First-principles data

Calculations on Ag2ZnSe2 (space group P21) with r2SCAN+rVV10 yield an energy of formation of -0.35 eV per atom.
With r2SCAN+U, we obtain for Cu₂Co₉O₁₁ (space group C2/m) a net moment of 0.00 μB per atom.
Calculations on BeMnSiO4 (space group I212121) with r2SCAN+U yield a volume of 9.7 Å³ per atom.
Calculations on NiHfF6 (space group Fm-3m) with r2SCAN+U yield a volume of 15.9 Å³ per atom.
Calculations on LiLuTe₂ (space group R3̄m) with hybrid DFT (HSE06) yield a calculated least direct gap of 3.17 eV and a density of 6.54 g/cm³.
Calculations on Na4GeO4 (space group P-1) with DFT (r2SCAN) yield a density of 3.14 g/cm³, an energy above competing phases of -123 meV/atom and a cohesive energy of 4.05 eV/atom.
With hybrid DFT (HSE06), we obtain for ZnBe₂MoN₄ (space group Pmn2₁) a calculated least direct gap of 3.57 eV.
Calculations on Ra₂SrWO₆ (space group I4/m) with DFT (PBEsol) yield a calculated least direct gap of 2.91 eV.
Calculations on spinel zinc cobaltite (without spin polarization) with r2SCAN+U yield a volume of 9.4 Å³ per atom.
With r2SCAN+U, we obtain for rubidium manganese fluoride (RbMnF₃) (space group P6₃/mmc) a net moment of 0.00 μB per atom.
With r2SCAN+rVV10, we obtain for Mn₄FeCoAl₂ (space group P4̄m2) a density of 6.35 g/cm³, a cohesive energy of 4.15 eV/atom and a states at Fermi level of 0.455 per eV per atom.
Calculations on Dy₂MnSbO₇ (space group Imma) with r2SCAN+U (remark: 4f moments left out; the magnetic order is undecided) yield a net moment of 0.00 μB per atom.